Calculated properties

[DFT (r2SCAN)] YAgSSe (P21): average volume per atom = 23.2 Å^3/atom
[MACE-MPA-0 (machine-learned potential)] rhombohedral Ag2Cl6InNa (R3), under biaxial strain of -1.5% in the (0001) plane: average volume per atom = 25.5 Å^3/atom